DFT results

hydroxylated monoclinic ZrO₂(1̄11) surface (4.5 bridging OH/nm²), surface Zr atom (bonded to 6 O, and to N of the adsorbate; 1.5 Å below the adsorbate-free surface's top heavy atom) beside intact adsorbed HNMe2, adsorbate coverage of 0.75 per nm²
functional: r2SCAN+rVV10
smallest bonded Zr–O distance: 2.06 Å
largest bond length d(Zr–O): 2.33 Å
substrate–adsorbate bond distance d(Zr–N): 2.46 Å